Sr2Lu2Cu2Se3S3 (Cm) was studied in HSE03, where its electron effective mass equals 0.52 electron masses.
Within PET-OMat-S (machine-learned potential), AlB3N4 (P-4m2) is found to have a volume of 7.0 Å³ per atom.
Ba4RhAsBrCl (P2/m) (+2% uniaxial strain along [010]) was studied in DFT (PBEsol) (remark: doubtful), where its static dielectric constant equals 23.5.
Within PET-OMat-S (machine-learned potential), La2AuCu (P4/mmm) is found to have an elastic constant C44 of 17.65 GPa, a Poisson's ratio (Hill average) of 0.344, a longitudinal speed of sound in a polycrystal of 3.133 km/s, a transverse speed of sound in a polycrystal of 1.529 km/s and an elastic Debye temperature of 172.9 K.